conversion of Si2H6* and Cl* to SiH3SiH2* and HCl* on the Si-terminated (210) facet of TiSi (unit cell with b < c < a) / RPBE//rev-vdW-DF2 (remark: not checked against measurements; an adsorbate has partly split) / reaction energy (each species adsorbed separately) 0.90 eV
TiO2 in the rutile structure with Pb on 1 of the Ti sites and F on 2 of the O sites in 8 formula units, lowest-energy configuration found, zero stress, space group Imm2, ideal rutile axes a ≤ b / r2SCAN+rVV10 (remark: not checked against measurements; undoped rutile TiO2 comes out much too soft; includes local shifts around the defects) / mean polar displacement of Ti along a 0.011 Å / mean polar displacement of Ti along b 0.011 Å / mean polar displacement of Ti along c 0.000 Å / ionic polarization from formal charges 5.2 μC/cm²
gaseous CuCl(CO), name: carbonylchlorocopper / ωB97M-V//ωB97X-D3(BJ) (remark: not checked against measurements) / vertical ionization energy 10.12 eV / adiabatic ionization energy 10.01 eV / vertical electron affinity 0.42 eV / adiabatic electron affinity 0.67 eV / anion vertical detachment energy 1.10 eV
vacant O site in a stack of non-crystalline ZrO2 between Pt(111) contacts, in amorphous ZrO2, 3.9 Å from the outermost electrode layer at interface 1, site with 3 Zr nearest neighbours, areal density 9.9×10¹³ cm⁻² / LAK (remark: one site in one model; includes another atom's leaving its site; includes a wider rearrangement of the stack; run without spin; not checked against measurements) / formation energy at the electrode's Fermi level (against O2 molecules) 2.43 eV / scavenging energy to move this site's O into the electrode (negative if favourable) (between the electrode's inner atoms) 3.33 eV / energy to move this site's O to the nearer interface (negative if favourable) 1.10 eV